1. defect complex of an oxygen vacancy and an added hydrogen atom near the a-SiO₂/a-InGaZnO₄ heterointerface (model 2), 5.7 Å into the amorphous SiO2 from interface 2: r²SCAN (remark: one site in one model; not checked against measurements) H binding energy relative to interstitial H 5.0 Å into a-SiO₂, positive if bound, EF at the CBM of a-InGaZnO₄ 1.72 eV